Simulation summary

diamond cubic Si, Zn_Si–Zn_Si complex, charge 0, spin 1, about D3d symmetry, nucleus: Si with 4 Si at 2.36 Å, 4.42 Å from the atom with the most spin, mean of 6 alike | DD-PBE0 on HSE06 geometries (remark: the ground state is unsure; probably depends on the cell's size) | spin density integrated over the atom's Voronoi cell: 0.003 electrons